First-principles data

formula, system, theory, remark, 0 K bond dissociation energy [eV]
gas-phase dissociation WOCl4(SMe2) → WOCl4 + Me2S, -, r2SCAN-D4//ωB97X-D3(BJ), not checked against measurements, 0.68
gas-phase dissociation Zn(OMe)2 → Zn(OMe) + OCH3, -, CCSD(T)//ωB97X-D3(BJ), not checked against measurements, 3.71
gas-phase dissociation SnH2(tBu) → SnH2 + tBu, -, r2SCAN-D4//ωB97X-D3(BJ), not checked against measurements, 1.25
gas-phase dissociation Co(OMe) → Co + OCH3, -, B2GP-PLYP-D3(BJ)//ωB97X-D3(BJ), not checked against measurements; a ground state's spin is unsure, 2.58
the gas-phase dissociation MoOCl(OH) → MoOCl + OH, -, B2GP-PLYP-D3(BJ)//ωB97X-D3(BJ), not checked against measurements, 4.59
gas-phase dissociation TiF4(NCMe) → TiF3(NCMe) + F, NCMe: acetonitrile, ωB97M-V//ωB97X-D3(BJ), not checked against measurements, 5.24
gas-phase dissociation AlMe(NH2)2 → AlMe(NH2) + NH2, -, r2SCAN-D4//ωB97X-D3(BJ), not checked against measurements, 4.35
BH2(AsH3)(g) dissociating to BH2(g) and AsH3(g), -, PBE0-D3(BJ)//ωB97X-D3(BJ), not checked against measurements; the neutral has a lower form, 1.24
gas-phase dissociation GaCl3(SMe2) → GaCl3 + Me2S, -, ωB97M-V//ωB97X-D3(BJ), not checked against measurements, 1.14
gas-phase dissociation MoOCl(OMe) → MoCl(OMe) + O, -, PBE0-D3(BJ)//ωB97X-D3(BJ), not checked against measurements, 6.50
InCl(PH3)(g) dissociating to InCl(g) and PH3(g), -, ωB97M-V//ωB97X-D3(BJ), not checked against measurements, 0.17
gas-phase dissociation InCl2(OtBu) → InCl2 + OtBu, -, r2SCAN-D4//ωB97X-D3(BJ), not checked against measurements, 2.83
reaction SiOF(g) → SiO(g) + F(g), -, r2SCAN-D4//ωB97X-D3(BJ), not checked against measurements, 3.90
gas-phase dissociation LaCl2(NEtMe) → LaCl2 + NEtMe, -, ωB97M-V//ωB97X-D3(BJ), not checked against measurements, 3.84
gas-phase dissociation TaF5(PMe3) → TaF5 + PMe3, -, B2GP-PLYP-D3(BJ)//ωB97X-D3(BJ), not checked against measurements, 1.40
reaction CoHCl(g) → CoH(g) + Cl(g), -, r2SCAN-D4//ωB97X-D3(BJ), not checked against measurements, 3.96